Formula & Space group & Case & Functional & Volume [A^3/atom] \\
\hline
Mo₂WTiSi₈ & I-4m2 & - & AM05 & 13 \\
Fe$_{3}$Co$_{2}$Mn intermetallic & P4/mmm, tetragonal & - & PET-OMat-S (machine-learned potential) & 11 \\
InAuAl$_{2}$P$_{4}$ (indium gold aluminum phosphide) & Pmm2, orthorhombic & - & GGA-PBEsol & 22 \\
Ca$_{2}$NCl & R$\bar{3}$m, rhombohedral & - & PBE+D3(BJ) & 19 \\
PtNiCu$_{2}$ intermetallic & R3m, rhombohedral & - & GGA-PBEsol & 12 \\
K$_{4}$Ga$_{4}$SSe$_{7}$ & P3m1, trigonal & - & PBE+D3(BJ) & 29 \\
1T-HfS2 & P-3m1 & -3% biaxial strain in the (0001) plane & PBE+D3(BJ) & 20 \\
WMoSi4 & C2/m & -2% biaxial strain in the (001) plane & GGA-PBEsol & 13 \\
Ti$_{3}$ZrO$_{8}$ (titanium zirconium oxide) & P$\bar{4}$m2, tetragonal & - & r²SCAN & 10 \\
W4S5Se3 & Cm & -1% uniaxial strain along [001] & PBE+D3(BJ) & 18 \\
CaCdAsCl & Pmm2, orthorhombic & at p = 1 GPa & GGA-PBE & 25 \\
PbSrHfSnO$_{6}$ & Pmmm, orthorhombic & at p = 3 GPa & MACE-MPA-0 (machine-learned potential) & 14 \\